Q: What does LAK on r2SCAN geometries give for an O atom (neighbours In at 2.12 Å (which has 5 O), In at 2.13 Å (5 O), In at 2.23 Å (6 O), In at 2.62 Å (6 O); 3.22 Å from the defect) at an O vacancy (charge +1; the missing O was bonded to 4 In; nearest metals In at 2.2 Å, In at 2.2 Å, In at 2.3 Å, In at 2.7 Å and In at 3.8 Å) in amorphous oxide with a metal composition of In:Ga:Zn = 4:1:1 (remark: not checked against measurements; a learned potential made the glass; it may ionize in a larger cell; this form is never the stable one in HSE06)?
A: The isotropic ¹⁷O hyperfine coupling is -51.5 MHz, the principal ¹⁷O hyperfine value (smallest in size) is -44.3 MHz, the principal ¹⁷O hyperfine value (middle in size) is -44.5 MHz and the principal ¹⁷O hyperfine value (largest in size) is -65.6 MHz.

Task: estimate the rev-vdW-DF2//r2SCAN+rVV10 result for the etch step (*O)Si(OH)3 + H2O(g) → *OH + Si(OH)4(g) (H2O breaking the last Si-O back bond; once the site has reacted with 2 H2O) on OH-functionalized amorphous SiO2 at 4.1 OH/nm² (surface Si with pre-reaction bonds to O of 1.61, 1.61, 1.63 and 1.65 Å, of which the 1.63 Å one breaks, lateral cell area 1.45 nm²) (remark: r2SCAN+rVV10 missed its lab check on barriers; a better way to the gas may need less; one patch of a glass that a learned potential made; one site of one small amorphous model; the surface is metastable, as it has a lower form).
Answer: overall barrier (largest rise from any state to a later one, desorption included) 1.57 eV

Q: What does r2SCAN+rVV10//rev-vdW-DF2 give for the reaction CH3C(O)CHO* → CH3C(CH)O* + O* on Cu(111) (remark: the same calculation in rev-vdW-DF2 missed its lab check)?
A: The activation barrier from the adsorbed reactant is 1.52 eV and the energy of the transition state relative to the gas-phase reactant is -0.15 eV.

Q: What does DD-PBE0 on HSE06 geometries give for F on O's site in cubic Y2O3 [Ia-3] (charge 0, spin 1/2, about C1 symmetry, nucleus: Y with 6 O at 2.24 to 2.37 Å, 3.67 Å from the atom with the most spin) (remark: hardly checked against measurements for such a metal; this charge is never the stable one; the orbital term is left out, and may be large; the isotropic part lacks core polarization)?
A: The isotropic ⁸⁹Y hyperfine coupling a is -21.6 MHz and the axial ⁸⁹Y hyperfine coupling b (A∥ = a + 2b) is -2.82 MHz.

Task: estimate the transition-state theory on ωB97M-V//r2SCAN+rVV10 result for the reaction OH* + BuCCH → C6H9* + H2O (BuCCH = 1-hexyne) on a-HfO2 with an OH site density of 6.7 sites/nm² (supercell area 1.19 nm², p_gas = 10 Pa) (remark: r2SCAN+rVV10 missed its lab check on sticking probabilities; one patch of a glass that a learned potential made).
Answer: log10 of the net rate per site in s⁻¹, ignoring competing reactions (150 °C) -3.0, log10 of the net rate per site in s⁻¹, ignoring competing reactions (250 °C) -2.0, log10 of the net rate per site in s⁻¹, ignoring competing reactions (350 °C) -1.5 and log10 of the net rate per site in s⁻¹, ignoring competing reactions (450 °C) -1.3

Task: estimate the rev-vdW-DF2 result for the reaction CNH2* → CNH* + H* on Al/Ir-terminated IrAl(110) (remark: not checked against measurements).
Answer: reaction energy (each species adsorbed separately) -0.11 eV

Q: What does r2SCAN + T-matrix and Boltzmann transport give for Na on Si's site in 3C-SiC [F-43m] (neutral, 3 unpaired electrons, 1e20 defects/cm³) (remark: this method missed its lab check; leaves out scattering by the defect's spin or reorientation; the change in the bonds probably reaches beyond the atoms calculated)?
A: The mean phonon-defect scattering rate from the mass change alone (2 THz) is 0.0022 ns⁻¹, the mean phonon-defect scattering rate from the mass change alone (3 THz) is 0.012 ns⁻¹, the mean phonon-defect scattering rate from the mass change alone (4 THz) is 0.040 ns⁻¹, the mean phonon-defect scattering rate from the mass change alone (6 THz) is 0.25 ns⁻¹, the mean phonon-defect scattering rate from the mass change alone (8 THz) is 1.3 ns⁻¹ and the mean phonon-defect scattering rate from the mass change alone (12 THz) is 9.0 ns⁻¹.

Q: What does ωB97M-V//ωB97X-D3(BJ) give for gaseous B(NH2)2 (name: diamidoboron)?
A: The B 2p share of the extra electron's orbital in the relaxed anion is 38 %, the B 2s share of the extra electron's orbital in the relaxed anion is 28 %, the H 1s share of the extra electron's orbital in the relaxed anion is 13 %, the share of the extra electron's orbital in the relaxed anion that lies outside the free atoms' occupied shells is 17 % and the root-mean-square radius of the extra electron's orbital in the relaxed anion is 2.1 Å.

Task: estimate the rev-vdW-DF2 result for the elementary step Al(CH3)2Cl* + CuCl* → Al(CH3)2Cl2* + Cu* on Al-terminated θ-CuAl2(001) (remark: this method puts whole depositions too far uphill; the surface itself rearranges).
Answer: reaction energy (each species adsorbed separately) 0.00 eV

Task: estimate the r2SCAN meta-GGA result for Pt(i) in C [Fd-3m] (remark: the spin is unsure; a lower state may be missing).
Answer: local moment on the Pt atom (charge -1, in its PAW sphere) 0.26 μB

Q: What does r2SCAN on r2SCAN+rVV10 geometries give for substitutional nitrogen at the O site in the 180° polarization domain wall lying on (100) in Pca2_1 ZrO2 (tetragonal motif maintained across the boundary, polar layers not offset, defect with charge -1 at (0.25, 0.75, 0.25) in the paraelectric parent cell, O site in 3-fold coordination, 51 Å² of boundary per defect, boundary motion via O ions shifting inside their own cation tetrahedra) (remark: not checked against measurements; depends on the cell's width)?
A: The barrier for the same area of wall without the defect is 0.182 eV.

Task: estimate the HSE06-D3(BJ)//r2SCAN+rVV10 with a ωB97M-V cluster correction result for the etch step (*N)2(*NH)Si(CF3) + HF(g) → (*N)2SiF(CF3) + *NH2 (HF breaking the Si-N back bond (to *NH)) on β-Si3N4(0001) with a mixed termination of 6.0 NH2 nm⁻² and 6.0 NH nm⁻² (1.50 nm² supercell) (remark: not checked against measurements).
Answer: adsorption energy before reaction (negative if bound) -0.63 eV and reaction energy (from the separated reactants to the product) 1.32 eV

Q: What does PBE0-D3(BJ)//ωB97X-D3(BJ) give for the gas-phase dissociation AuMe(C2H4) → AuMe + C2H4 (remark: not checked against measurements)?
A: The bond dissociation energy at 0 K is 1.26 eV.

Q: What does r2SCAN+rVV10 give for Mg-doped rocksalt Al0.67Sc0.33N with 18.8% cation substitution and charge-compensating vacancies on 6.25% of the nitrogen sites (0 GPa, Al23Sc16Mg9N45 quasirandom supercell, single configuration)?
A: The effective coordination number of N is 5.4 and the mean bond length of N is 2.094 Å.

Q: What does r2SCAN meta-GGA give for Cl substituting for Co at the coincidence interface of Si-terminated CoSi2(111) with Ti(0001) (substituting on the most compressed Co site, one solute atom per 0.86 nm², matched at 7:12 surface cells, rotated by 10.9°, Ti strained by -2.2% and -2.2%) (remark: not checked against measurements; an idealized interface, with no sites tried inside the Ti; the partner has distorted; the host has moments that may be an artifact; the interface was relaxed in a higher electronic state; an atom of the other material was displaced; the solute relaxes over 1 Å off that site)?
A: The segregation energy from a substitutional site in bulk CoSi2 (negative if bound) is -2.79 eV.

Task: estimate the rev-vdW-DF2//r2SCAN+rVV10 result for SiH2(NEt2)2 adsorbed on Si(100)-(2×1), with one OH and one H on each dimer, and every OH on the same side of the row (undissociated, 0.42 molecules/nm²) (remark: not checked against measurements).
Answer: adsorption energy (negative if bound) -0.75 eV

Task: estimate the DD-RSH-CAM (Thomas-Fermi range) result for amorphous InGaZnO4 (remark: a learned potential made the glass; this method's gaps are too wide, to judge by measurements; larger cells give narrower gaps).
Answer: theoretical gap with tail states 4.22 eV

Q: What does ωB97M-V//ωB97X-D3(BJ) give for the gas-phase ion-pair formation e⁻ + IrOI2 → IrOI⁺ + I⁻ + e⁻ (remark: not checked against measurements; a ground state's spin is unsure; spin-contaminated)?
A: The thermochemical threshold energy at 0 K is 8.56 eV.

Q: What does HSE06 hybrid DFT give for an undercoordinated Si atom with a dangling bond and bonds to one O and two Si near the dielectric-semiconductor interface in model 2 of the HfO2/SiO2/Si(001) stack (depth 0.6 Å in the Si, upper (001) face against SiO2, interface 1) (remark: one site in one model)?
A: The net spin moment (charge state -1) is 0.00 μB, the length of the Si atom's shortest bond, to O (charge state -1) is 1.72 Å and the intrinsic atomic orbital (IAO) charge of the Si atom (charge state -1) is 0.17 e.

Q: What does RPBE at r2SCAN's lattice give for the (Sc(Ga)–Mg(Ga)) defect complex in wurtzite GaN (charge -1, Cs symmetry, local vibrational mode: the highest of 3, in a phonon gap) (remark: its lab check passed, but had no case like this)?
A: The harmonic wavenumber is 375 cm-1.

Q: What does DFT (PBEsol) give for Mn substituting for Ni at the Σ5 (310)[001] symmetric tilt grain boundary in NiAl with the CsCl structure (solute coverage of one atom per 0.78 nm²) (remark: not checked against measurements)?
A: The Rice-Wang change in the work of separation per solute atom (negative if embrittling) (solute at its most stable site on either fracture surface) is -0.22 eV.

Q: What does RPBE//r2SCAN+rVV10 give for the etch reaction MgCl2(s) + 2 Hacac(g) → Mg(acac)2(g) + 2 HCl(g) of periodic bulk crystal of MgCl2 [R-3m] (remark: only r2SCAN+rVV10 has a lab check's verdict)?
A: The overall reaction energy per atom removed is 0.66 eV.

Task: estimate the DFT-LDA result for yttrium-doped wurtzite AlN (16.7% of cation sites) ((0001)-oriented film at 0% epitaxial strain, biaxial, one Al40Y8N48 special quasirandom structure, uniform switching through the hexagonal layered (h-BN-type) phase) (remark: not checked against measurements).
Answer: switching barrier 364.3 meV per formula unit and energy of the reversed state relative to the start, with the dopants left in place 4.8 meV per formula unit

Task: estimate the scalar-relativistic MP2 result for the molybdenum–palladium neutral-atom pair in isolation (CM-frame energies, classical scattering off the repulsive wall of the lowest electronic state found) (remark: not checked against measurements; less sure, as one determinant describes the pair poorly).
Answer: momentum-transfer cross section (at 100 eV) 4.58 Å², momentum-transfer cross section (at 300 eV) 3.05 Å², momentum-transfer cross section (at 1000 eV) 1.79 Å² and momentum-transfer cross section (at 3000 eV) 0.970 Å²

Task: estimate the PBE0-D3(BJ)//ωB97X-D3(BJ) result for the gas-phase dissociative ionization e⁻ + SnH2Et2 → SnH2Et + C2H5⁺ + 2 e⁻ (remark: not checked against measurements).
Answer: thermochemical threshold energy at 0 K 10.78 eV

Q: What does transition-state theory with Eckart tunneling on CCSD(T)//ωB97X-D3(BJ) give for the gas-phase formation of W(CH3O)F5 and HF from WF6 and CH3OH by protonolysis (remark: the same calculation in ωB97M-V missed its lab check on rates; its basis overbinds saddles with such heavy atoms, so the barrier is probably too low)?
A: The log10 of the rate constant in cm³ molecule⁻¹ s⁻¹ (100 °C, high-pressure limit) is -21.0, the log10 of the rate constant in cm³ molecule⁻¹ s⁻¹ (200 °C, high-pressure limit) is -19.5, the log10 of the rate constant in cm³ molecule⁻¹ s⁻¹ (300 °C, high-pressure limit) is -18.5 and the log10 of the rate constant in cm³ molecule⁻¹ s⁻¹ (400 °C, high-pressure limit) is -17.7.

Task: estimate the r2SCAN+rVV10//rev-vdW-DF2 result for the reaction Ta(N(CH3)2)4(NH)* → Ta(N(CH3)2)4N* + H* on N-terminated ε-TaN(10-11) (remark: the same calculation in rev-vdW-DF2 missed its lab check).
Answer: activation barrier from the adsorbed reactant 0.74 eV

Task: estimate the r2SCAN-D4//ωB97X-D3(BJ) result for gaseous AsO(OH) (name: hydroxooxoarsenic) (remark: not checked against measurements).
Answer: vertical ionization energy 10.65 eV, adiabatic ionization energy 10.43 eV, vertical electron affinity 0.67 eV, adiabatic electron affinity 0.99 eV and anion vertical detachment energy 1.12 eV

Q: What does r2SCAN+rVV10 give for a Mo atom (in C5MoO5; bonded to 5 C, and to 2 Si and Co of the surface) of reacted Mo(CO)6 (split into C5MoO5 (on Co and Si) and CO (on Co)) on bare CoSi2(111) slab whose topmost trilayer is Si–Co–Si (θ = 0.91 nm⁻²) (remark: other products may be lower)?
A: The shortest bond length Mo-C is 1.98 Å, the longest bond length Mo-C is 2.07 Å, the shortest bond length Mo-Si (to the surface) is 2.94 Å, the longest bond length Mo-Si (to the surface) is 2.96 Å, the bond length Mo-Co (to the surface) is 2.98 Å and the height above the adsorbate-free surface's top heavy atom is 2.3 Å.

Q: What does ωB97M-V/C-PCM//B3LYP-D4 give for the aqueous cleavage of the Ti-N bond of Ti(OH)3-NHTi(OH)3 (a cluster model of the oxidised surface of a nitride of Ti) by HBr (3 further explicit waters, etchant at 1 mol/L, its parts already together, a path on which the metal first binds the new group) (remark: this method missed its lab check; includes the metal's uptake of water; the metal may hold too few waters; forms with a further bridge, which can be much lower, were left out)?
A: The Gibbs energy of the reactant complex relative to the separated reactants (25 °C) is -61.8 kJ/mol, the Gibbs energy of the intermediate relative to the separated reactants (with the bond whole and a new group other than water on the metal, 25 °C) is -51.0 kJ/mol, the Gibbs energy of the second transition state relative to the separated reactants (Ti-N breaks, 25 °C) is -26.9 kJ/mol and the Gibbs energy of the product complex relative to the separated reactants (25 °C) is -81.4 kJ/mol.

Q: What does r2SCAN+rVV10 give for Cu on Ru(0001)-supported pseudomorphic bilayer Au (one adatom) (remark: not checked against measurements; the added element's arrangement is assumed)?
A: The hopping diffusion barrier in the easiest direction is 0.090 eV.

Q: What does PBEsol on HSE06 geometries give for interstitial H in zinc-blende SiGe [F-43m] (an ordered alloy, charge 0, spin 1/2, about C3v symmetry, nucleus: Si with 4 Ge at 2.40 to 2.42 Å, 2.41 Å from the atom with the most spin, mean of 3 alike) (remark: this charge is never the stable one; probably depends on the cell's size; sensitive to the k-mesh)?
A: The net spin on the atom (in its Voronoi cell) is 0.015 electrons.